Sr2Mg3In2 (space group C2/m) / DFT (r2SCAN) / electric field gradient (EFG) V_zz at strontium nuclei: 2.84 ×10²¹ V/m² / asymmetry parameter of the electric field gradient at Sr: 0.82 / absolute value of the nuclear quadrupole coupling constant of strontium: 21.0 MHz / highest zero-field quadrupole resonance frequency of the Sr nuclei: 3.30 MHz / electric field gradient (EFG) V_zz at indium nuclei: 8.63 ×10²¹ V/m² / asymmetry parameter of the electric field gradient at In: 0.20
CaLaNi2Pt6B2 (space group Cmmm) / DFT (r2SCAN) / electric field gradient (EFG) V_zz at calcium nuclei: 2.56 ×10²¹ V/m² / asymmetry parameter of the electric field gradient at Ca: 0.27 / absolute value of the nuclear quadrupole coupling constant of calcium: 2.53 MHz / highest zero-field quadrupole resonance frequency of the Ca nuclei: 0.538 MHz / electric field gradient (EFG) V_zz at lanthanum nuclei: 14.1 ×10²¹ V/m² / asymmetry parameter of the electric field gradient at La: 0.11